Simulation summary

r2SCAN+rVV10 predicts that the reaction O-H* + O-WCl4* → (O)2WCl3* + HCl (later ligand exchange; following O-H* + WCl5 → O-WCl4* + HCl; the grafted W is bonded to one O and one OH of the surface) on amorphous InGaZnO₄ with a surface OH concentration of 6.9 per nm² (surface supercell of 1.16 nm²) (remark: charge probably enters the slab's conduction band, so it's sensitive to the k-mesh and method; may be largely strain; one patch of a glass that a learned potential made; other bonds change too; the reference surface relaxed to a lower form; the starting fragment isn't quite the equation's) has a W–O distance for the bond formed in the reaction, in the product of 1.83 Å.